- AuCu2 (space group P-3m1, trigonal), uniaxially strained by -3% along [0001]: EAM (force field) ΔE vs. the undeformed cell 8.473 meV/atom, uniaxial stress (tension positive) -6.833 GPa
- AlBN2 (space group Cm, monoclinic), uniaxially strained by +4.5% along [010]: CHGNet 0.3.0 (machine-learned potential) ΔE vs. the undeformed cell 21.29 meV/atom, uniaxial stress (tension positive) 17.44 GPa